Simulation summary

cubic Ti₂MoAu (space group No. 225)
functional: r2SCAN
formation energy: -0.3 eV/atom

hexagonal Ti₃W₂Ir₃ (space group No. 193)
functional: PBE
volume: 16 Å³/atom

triclinic Fe₃V₃O₁₀ (space group No. 1)
functional: r2SCAN+U
volume: 10 Å³/atom

TlFeCl3 (space group C2/c)
functional: r2SCAN+U+rVV10
volume: 24 Å³/atom